PBEsol predicts that PrCoSi in P4/nmm has a net magnetic moment μ of 0.6 Bohr magnetons per atom. r2SCAN predicts that Na₂AlNiO₄ in P2/m (at 2 GPa) (remark: not the ground state) has a net magnetic moment μ of 0.0 Bohr magnetons per atom. r2SCAN gives Co₂Pt₇ in P3̄1m a net magnetic moment μ of 0.7 Bohr magnetons per atom. r2SCAN predicts that SrCoGaO6 in P-31m (remark: doubtful: two programs disagree under PBEsol) has a net magnetic moment μ of 0.2 Bohr magnetons per atom.